Computed values

Calculations on Ag (space group Fm-3m) with WC (remark: doubtful) yield a D(E) averaged from about 0.2 eV below to about 0.2 eV above EF of 0.264 states/eV per atom. With optB88-vdW, we obtain for Zr4TiN5 (space group R-3m) a mean atomic volume of 12 Å³ per atom. With DFT-PBE, we obtain for IrCo2 (space group P3m1) (-3% equibiaxial strain in (0001)) a strain component in the direction normal to (0001) of 1.849 %. Calculations on cubic BTO (space group Pm-3m) with revPBE yield a theoretical band gap of 1.7 eV. In the lab, BaTiO3 (Pm-3m) shows a band gap of 3.41 eV (thermal gap from high-temperature equilibrium conductivity (above 600 C), conductivity minimum vs PO2). Calculations on Hg3S2Te (space group I4/mmm) with DFT-PBE yield a mean atomic volume of 25 Å³ per atom. With revTPSS, we obtain for Pb2SSe (space group Amm2) a directionally averaged hole effective mass (harmonic mean) of 0.224 m₀. With DFT-PBEsol, we obtain for HgGaAlO4 (space group R3m) ([11-20], [0001] shear strain component = +4.5%) (remark: doubtful: the cells may differ in a second way, such as a distortion that only some of them made, so their differences needn't come from the stated change) a me* of 0.30 m₀. Calculations on RuCu2Al (space group F-43m) with SevenNet-0 (machine-learned potential) yield a lowest zone-centre optic mode frequency (negative when imaginary) of 150.7 1/cm. Calculations on AuCuSn8 (space group C222) (-3.6% equibiaxial strain in (100)) with SevenNet-l3i5 (machine-learned potential) yield a mean atomic volume of 25 Å³ per atom. Calculations on MnFe2Ni3 (space group C2/m) (-1.5% biaxial strain in the (100) plane) with BLYP yield a D(E) averaged from about 0.4 eV below to about 0.4 eV above EF of 0.991 states/eV per atom, a spin polarization near EF of 4.90 % and a largest atomic spin magnetic moment of 2.663 μ_B. With PET-MAD-S 1.6 (machine-learned potential), we obtain for Pb2SeTe (space group R-3m) (-1% equibiaxial strain in (0001)) a mean atomic volume of 32 Å³ per atom. With DFT-PBE, we obtain for LaPb2TaO6 (space group R-3) (+3.6% shear strain between [11-20] and [0001]) a theoretical band gap of 2.7 eV. With DFT-PBE, we obtain for Fe3GaN (space group Pm-3m) a formation enthalpy of -0.2 eV/atom. Calculations on Al3InSb2As2 (space group Pmm2) with PBE+D3 yield a directionally averaged hole effective mass (harmonic mean) of 0.123 m₀, a G_VRH of 31.26 GPa, a polycrystalline Young's modulus (Hill) of 79.02 GPa, a ν (Hill average) of 0.264 and a Vickers hardness (empirical model) of 4.720 GPa. With DFT (r2SCAN), we obtain for AlIn (space group R-3m) a D(E) averaged from about 0.2 eV below to about 0.2 eV above EF of 0.410 states/eV per atom, a mean magnitude of the group velocity on the Fermi surface of 14.42 10⁵ m/s, a G_VRH of 4.93 GPa, a polycrystalline Young's modulus (Hill) of 14.35 GPa, a ν (Hill average) of 0.454 and an aggregate compressional wave velocity VP of 3.260 km/s. Calculations on ScNbCo2Sb2 (space group R3m) with PET-OMat-S (machine-learned potential) yield a mean atomic volume of 18 Å³ per atom.